DFT results

DFT (r2SCAN) run on PtAgAu6 [P4/mmm] finished: mean Bader charge (Pt) = -0.12 e, mean Bader charge (Ag) = 0.31 e, mean Bader charge (Au) = -0.03 e